At the optB88-vdW//rev-vdW-DF2 level, the loss of one Cl atom from adsorbed RhCl(PF3)2 to the Rh(111) surface, leaving Rh(PF3)2* and Cl*, at a CH3 precoverage of 6.4 per nm² (in-plane cell area 1.57 nm²) (remark: the same calculation in rev-vdW-DF2 missed its lab check on clean surfaces' barriers; the saddle has no imaginary mode on a rigid slab; any barrier to entering the layer is left out) shows an ETS − E(gas-phase reactant) of -2.79 eV.
According to DFT (PBEsol), the band of the Hf-N stretch of N bonded to two C and Hf (mixed with the rock of CH3 bonded to N; 2 modes per cell) at the reacting site after the step N-H* + Hf(NMe2)4 → N-Hf(NMe2)3* + HNMe2 on β-Si3N4(10-10) with 4.5 NH2 and 4.5 NH per nm² (1.3 nm² cell) (remark: the product may have lower forms) has an average bond length for the stretching mode of 2.055 angstrom.
According to PBE0-D3(BJ)/SMD//B3LYP-D4, the NH3-promoted aqueous-phase hydrolysis of the Si-Ge linkage in the SiH(OH)2-GeH3 cluster representing SiGe (plus 3 explicit H2O, etchant conc. 1 M, proceeding associatively) (remark: this method missed its lab check; the change with temperature is unreliable; ωB97M-V's barriers for Ge and SiGe are far above those from measured etch rates) has a log10(k_Eyring/s⁻¹) per bond at 80 °C with 1 mol/L etchant of 3.9.
According to r2SCAN+rVV10, NO on Ta-ended bare θ-TaN(0001) (molecular adsorption, coverage 1.12 nm⁻²) (remark: the surface is metastable, as it has a lower form; at best metastable, as a reacted form is lower in r2SCAN+rVV10) has an E_def(surface) of 0.08 eV, an E(adsorbate in adsorbed geometry) − E(relaxed free adsorbate) of 1.94 eV, an adsorbate-slab interaction energy, excluding deformation energies of -7.00 eV, an E_ads,nl (nonlocal dispersion part of the adsorption energy) of -0.21 eV, a zero-point vibrational energy difference upon adsorption of 0.04 eV and a highest harmonic wavenumber of the adsorbate of 993 cm^-1.
At the rev-vdW-DF2 level, the band of the bend of CH bonded to two C and Hf (mixed with the C-C stretch of CH bonded to two C and Hf; the 2nd highest in wavenumber of 6 such; 3 modes per cell) at the reacting site after the step Si-H* + Hf(MeCp)2Me(OMe) → Si-Hf(MeCp)2(OMe)* + CH4 on H-terminated Si(100)-(2×1) (one H per dimer atom) (in-plane cell area of 1.2 nm²) (remark: the product may have lower forms) shows a harmonic freq. (intensity-weighted avg.) of 1217 cm^-1.
According to HSE06 on r2SCAN geometries, an O atom (bonded to 2 Ga and 2 Zn; to 2 Ga and 1 Zn without the defect; 3.88 Å from the defect) at interstitial H (charge -1; as H on metal; nearest metals Zn at 1.7 Å, Zn at 1.7 Å, Zn at 3.2 Å, Ga at 3.3 Å and Ga at 3.3 Å) in amorphous gallium zinc oxide with an atomic Ga:Zn ratio of 1:1 (remark: such values missed their lab check; a learned potential made the glass; usually not the lowest form at this charge) has a C_Q (e²qQ/h) of ¹⁷O of 4.81 MHz.
According to r2SCAN meta-GGA, a Si dangling bond (backed by three N) with As in place of the Si near the interface of Si3N4 on the polar faces of Al0.25Ga0.75N (5.1 Å into the amorphous Si3N4 from interface 2, the N face, (000-1), of Al0.25Ga0.75N against Si3N4) (remark: one site in one model; the same calculation in HSE06 missed its lab check) has a defect transition level (0/-1) above EV of Al0.25Ga0.75N of 2.30 eV.
At the DFT (PBEsol) level, the band of the symmetric Ir-O stretch of OH bonded to two Ir (one mode per cell) at the reacting site after the step RuCp2 → C10H9Ru* + H* (RuCp2 dissociates at a C-H bond of a ring) on Ir(111), with a quarter layer of O in fcc hollows (2×2) (1.0 nm² cell) (remark: not checked against measurements; the product may have lower forms) shows an IR intensity per cell with the field normal to the surface of 2.4 km/mol.
According to PBEsol on HSE06 geometries, N on O's site next to Si on Zr's site in monoclinic ZrO2 [P21/c] (charge +2, spin 1/2, on the O site with 3 Zr at a mean 2.09 Å, about C1 symmetry, nucleus: O with 1 N at 1.36 Å and 2 Zr at 2.08 to 2.20 Å, 1.36 Å from the atom with the most spin) has an isotropic ¹⁷O hyperfine constant A_iso of -7.51 MHz, an axial component of the ¹⁷O hyperfine tensor, (A∥ − A_iso)/2 of -32.0 MHz, a ¹⁷O quadrupole coupling constant of -9.89 MHz and a local spin population from Voronoi analysis of 0.191 electrons.
According to r2SCAN+rVV10, antipolar orthorhombic (Pbca) HfO2 with La on 6.25% of the cation sites and Nb on 6.25% of the cation sites (clamped to the polar phase's (001) plane at -2% biaxial strain, in its own lowest orientation, one quasi-random Hf28La2Nb2O64 cell) (remark: not checked against measurements) has an energy difference from the polar Pca2_1 film, E − E_film(Pca2_1) of -46.4 meV per formula unit.
At the HSE06 hybrid DFT level, the vacancy–Mo complex (Va_In–Mo_In) in c-In2O3 (charge +1, spin 1/2, on the In site with 6 O at a mean 2.18 Å and the In site with 6 O at a mean 2.19 Å, about C1 symmetry, nucleus: In with 6 O at 2.13 to 2.22 Å, 4.16 Å from the atom with the most spin) (remark: this charge is never the stable one) shows a quadrupolar coupling constant CQ of ¹¹⁵In of 166 MHz, an EFG asymmetry parameter η of 0.50, a local spin population from Voronoi analysis of 0.000 electrons, a s contribution to the site's PAW-sphere spin magnetisation of -0.001 electrons and a d-projected spin magnetization within the atom's PAW sphere of 0.001 electrons.
According to r2SCAN + T-matrix and Boltzmann transport, Mo on Ga's site in β-Ga2O3 [C2/m] (tetrahedral Ga site, charge +1, 2 unpaired electrons, no free-carrier scattering, 1e20 defects/cm³) (remark: this method missed its lab check on dopants that give free carriers; the defect's scattering is probably a little low; leaves out scattering by the defect's spin or reorientation) has a mean phonon relaxation rate due to defect scattering at 1.5 THz of 93 ns⁻¹, a mean phonon relaxation rate due to defect scattering at 2 THz of 150 ns⁻¹, a mean phonon relaxation rate due to defect scattering at 3 THz of 70 ns⁻¹, a mean phonon relaxation rate due to defect scattering at 4 THz of 52 ns⁻¹ and a mean phonon relaxation rate due to defect scattering at 6 THz of 49 ns⁻¹.